First-principles data

the reaction Ni(acac)2(g) + 2 SiH2Cl2(g) → NiSi(s) + 2 Hacac(g) + SiCl2(g) + 2 HCl(g) (Hacac: acetylacetone (enol), acac: acetylacetonate) was studied in optB88-vdW//rev-vdW-DF2 (remark: this method missed its lab check, putting depositions too far uphill), where its ΔE$_{el}$ for the reaction equals 1.67 eV, its ΔG at 200 °C with each gas at 1 bar equals 0.19 eV, its ΔG at 300 °C with each gas at 1 bar equals -0.11 eV and its ΔG at 400 °C with each gas at 1 bar equals -0.41 eV.
Solute Nb atoms in TiRu in No. 221 (element-rich limits at μ$_i$ = μ$_i$(pure element) or where a vacancy formation energy reaches zero, other compounds neglected) was studied in optB86b-vdW on r²SCAN geometries (remark: the same calculation in r2SCAN missed its lab check), where its activation energy for Ti-vacancy-mediated diffusion at equilibrium under Ru-rich conditions, referenced to the most stable site equals 4.71 eV and its Ti-rich equilibrium activation enthalpy of diffusion via V_Ti, with its most stable site as the zero of energy equals 7.31 eV.
the (10$\bar{1}$1)[1$\bar{2}$10] symmetric tilt boundary in hexagonal close-packed Ru (uniaxial strain along the GB normal at 0 K with no lateral strain, 28-site bicrystal supercell, shortest dimension 2.7 Å, 14 Å between GBs, E$_{cut}$ = 450 eV, zero strain at the clean bicrystal length, positive in tension) was studied in r²SCAN (remark: not fully relaxed), where its normal stress at 14.25% elongation equals 24.1 GPa and its normal stress at 15% elongation equals 27.1 GPa.
Within rev-vdW-DF2, the band of the C-H stretch of CH bonded to two C and W (mixed with the C-H stretch of CH bonded to two C and two W; the 3rd highest in wavenumber of 3 such; one mode per cell) at the reacting site after the step aniline → NHPh* + H* (aniline dissociates at a bond to H) on W(110) (clean) (lateral cell size 1.1 nm²) (remark: not checked against measurements; the product may have lower forms) is found to have an IR intensity per cell with the field normal to the surface of 0.0 km/mol.
Hf$_{0.5}$Zr$_{0.5}$O$_2$:Y,P (3.12 and 3.12 cat%, respectively) in the monoclinic P21/c phase (σ = 0, single SQS configuration, Hf$_{15}$Zr$_{15}$YPO$_{64}$) was studied in GGA-PBEsol (remark: not checked against measurements), where its relative energy (polar Pca2_1 phase = 0) equals -41.3 meV per formula unit.
Within r²SCAN, polar orthorhombic (Pca21) Hf$_{0.5}$Zr$_{0.5}$O$_2$ with Ga on 12.5% of the cation sites and compensating vacancies on 3.12% of the O sites (epitaxial constraint: polar phase (001), biaxial strain 0%, orientation of lowest energy for this phase, 1 SQS, Hf$_{14}$Zr$_{14}$Ga$_4$O$_{62}$) (remark: not checked against measurements) is found to have a computed energy band gap (counting any defect levels) of 4.33 eV.
Within BEEF-vdW on rev-vdW-DF2 geometries, an ordered monolayer of the alkene C13H24 (Si-H* + R-CH=CH2 → Si-CH2CH2R*, R = undec-10-enyl) on H-passivated Si(111) surface with one H per top-layer Si (grafting density 5.21 molecules/nm², 2 per simulation cell) (remark: not checked against measurements) is found to have a per-molecule reaction energy ΔE$_r$ (from the uncoated surface and gaseous reactant, ΔE$_r$ < 0 favorable) of -0.85 eV.
Within rev-vdW-DF2, CH2C(O)CHCCCH adsorbed on Rh(100) is found to have a d(C_ads–Rh_surf), shortest of 2.01 Å, a d(O_ads–Rh_surf), shortest of 2.02 Å, a largest C-C bond length inside the adsorbate of 1.48 Å and a C–O bond distance in the adsorbate of 1.32 Å.